{"compound": "clean TiN(100) slab versus an a-Si₃N₄ slab with mixed termination (4.3 NH₂ + 4.3 NH per nm²)", "system": "initial uptake of SiH2I2 with no inhibitor, at 10 Pa precursor", "method": "transition-state theory on optB88-vdW//r²SCAN+rVV10 (no better than guessing on published processes)", "remark": "r2SCAN+rVV10 missed its lab check on sticking probabilities; first steps on ideal surfaces, not a film's selectivity; one patch of a glass that a learned potential made; the limits are for a further step that takes 1 s or no time; the slab has a lower form; this approach missed its lab check on selectivity; uptake on TiN(100) may be too high", "lower limit of log10 of the uptake rate on TiN(100) over that on Si3N4 (550 °C)": -0.6, "upper limit of log10 of the uptake rate on TiN(100) over that on Si3N4 (550 °C)": 2.7}